Computed values

According to r²SCAN, Ta5Al3 (C2/m) has a V/N of 16.9 Å3/atom.
At the r²SCAN level, Y3RhPt2InGe2 (Amm2) (remark: metallic, and in good metals electrons carry most of the heat) shows a Pugh's ductility index (B/G) of 2.55, a longitudinal speed of sound of 4.39 km/s, a shear-wave speed c_s of 2.22 km/s, an average elastic wave velocity v_m of 2.49 km/s, a θ_Debye of 274 K and a minimum lattice contribution to the thermal conductivity of 0.67 W/(m K).
According to r²SCAN, Sc2Zn3In3 (Pm) has a reflectivity at 450 nm of 54 %, a reflectivity at 550 nm of 61 %, a reflectivity at 633 nm of 60 % and a reflectivity at 650 nm of 60 %.
According to r²SCAN, Al3O3N (Pnma) has a m*_h,b of 0.75 m_e, an effective mass of holes in the c direction of 3.0 m_e and a m_h* (∥ a) of 10 m_e.
According to r2SCAN shifted to the HSE06 gap, K2PuNb3O12 (R-3m) has a calculated optical absorption onset relative to E_g of 0.35 eV, an E_onset (direct absorption, α = 10/μm) of 3.16 eV, a 589 nm absorption coefficient due to k-conserving transitions of 0.00 per μm and a theoretical maximum power conversion efficiency of a 0.5 μm thick solar cell from direct absorption of 5.9 %.
At the r²SCAN level, Cu2Au7Ga2 (C2/m) shows a formation energy per atom of -0.03 eV/atom.
At the r²SCAN level, RuIrZn (I4mm) shows a Bader partial charge averaged over Ru sites of 0.03 e, a Bader partial charge averaged over Ir sites of -0.39 e and a Bader partial charge averaged over Zn sites of 0.36 e.
According to r2SCAN+rVV10, LaBiIn2Te4 (P2/m) has a rigidity modulus of 18.0 GPa, an E of 45.3 GPa, a transverse contraction ratio of 0.26, a density of 6.47 g/cm^3, a B of 31.2 GPa and a universal anisotropy factor A_U of 3.8.